Computed values

At the DFT-PBEsol level, LaYV2O8 (I-4m2) shows a density of 4.513 g/cm³, a mean distance to the nearest neighbour of 1.823 Å, a lattice constant a of 7.272 Å, a lattice constant c of 6.370 Å, a mean distance from Y to its 8 nearest neighbours of 2.387 Å and a mean distance from La to its 8 nearest neighbours of 2.457 Å.